Simulation summary

[DFT (r2SCAN)] ordered Cu₃Sn₀.₅Ge₀.₅ [No. 25], point defect V_Sn×, 32 atoms per supercell, pure elements as reference (remark: doubtful: it includes the strain energy of another functional's geometry): formation energy = 1.23 eV
[DFT (r2SCAN)] Al₄Ni₃Ag [No. 166] (remark: doubtful: it includes the strain energy of another functional's geometry): ΔHf = -0.24 eV atom⁻¹